Computed values

orthorhombic Y₂CoZn (Amm2) by r²SCAN -> Y 4d projected DOS at the Fermi level (states/eV per Y atom) 0.78, Co 3d projected DOS at the Fermi level (states/eV per Co atom) 0.44, Zn 3d projected DOS at the Fermi level (states/eV per Zn atom) 0.010
NaAgV2O4F4 (P2/c) by r2SCAN shifted to the HSE06 gap -> E_onset (direct absorption, α = 1/μm) 3.15 eV, computed absorption threshold measured from the band-gap energy 0.04 eV, E_onset (direct absorption, α = 10/μm) 3.17 eV, direct absorption coefficient at 589 nm 0.00 per μm, ideal PCE at 0.5 μm absorber thickness (direct transitions only) 3.1 %
monoclinic TlCr₄VS₈ (Cm) by r²SCAN -> net spin moment 0.00 μ_B/atom
orthorhombic Y₄C₂O (Imma) by r²SCAN -> elastic constant C11 198 GPa, elastic constant C12 38.8 GPa, elastic constant C13 59.7 GPa, elastic constant C22 186 GPa, elastic constant C23 75.7 GPa, elastic constant C33 180 GPa